{"formula": "SrSi2", "sg": "P4332", "case": "(001) surface, 4.9 Å film", "xc": "PBEsol", "surface energy per unit area [J/m²]": 0.9}
{"formula": "AlGaAs2 (aluminum gallium arsenide)", "sg": "P4/mmm, no. 123", "case": "(110) face, d_slab = 5.4 Å", "xc": "PET-OMat-S (machine-learned potential)", "surface energy per unit area [J/m²]": 0.2}
{"formula": "CaN2", "sg": "I4/mmm", "case": "(100) surface, 8.9 Å film", "xc": "r2SCAN+D4", "remark": "doubtful: it includes the strain energy of another functional's geometry", "surface energy per unit area [J/m²]": 0.8}
{"formula": "AlH3 (aluminum hydride)", "sg": "Pnnm, no. 58", "case": "(010) face, d_slab = 11.0 Å", "xc": "PBE", "remark": "doubtful: it includes the strain energy of another functional's geometry", "surface energy per unit area [J/m²]": 0.5}
{"formula": "NaCl-type SrO", "case": "(001) face, d_slab = 15.4 Å", "xc": "rigid-ion Morse (force field)", "surface energy per unit area [J/m²]": 0.6}
{"formula": "In3Al2P2As3", "sg": "R3m", "case": "(11-20) surface, 4.1 Å film", "xc": "SevenNet-l3i5+D3(BJ) (machine-learned potential)", "surface energy per unit area [J/m²]": 0.7}
{"formula": "AlInGa4P4As2", "sg": "Cm, no. 8", "case": "(010) face, d_slab = 11.9 Å", "xc": "PET-MAD-S 1.6 (machine-learned potential)", "surface energy per unit area [J/m²]": 0.8}
{"formula": "ilmenite-type MgSnO3", "sg": "R-3, no. 148", "case": "(11-20) face, d_slab = 5.3 Å", "xc": "PBE", "surface energy per unit area [J/m²]": 1.2}
{"formula": "In3GaP4", "sg": "Cm", "case": "(010) surface, 6.1 Å film", "xc": "r2SCAN", "surface energy per unit area [J/m²]": 0.8}
{"formula": "AlCu", "sg": "P-6m2", "case": "(11-20) surface, 12.4 Å film", "xc": "vdW-DF-cx", "remark": "doubtful: it includes the strain energy of another functional's geometry", "surface energy per unit area [J/m²]": 1.6}
{"formula": "LiTiO2", "sg": "I41/amd", "case": "(100) surface, 4.1 Å film", "xc": "PBEsol", "remark": "doubtful: it includes the strain energy of another functional's geometry", "surface energy per unit area [J/m²]": 1.1}
{"formula": "ilmenite-type LiAsO3", "sg": "R-3", "case": "(11-20) surface, 7.2 Å film", "xc": "revPBE+D3(BJ)", "remark": "doubtful: it includes the strain energy of another functional's geometry", "surface energy per unit area [J/m²]": 1.4}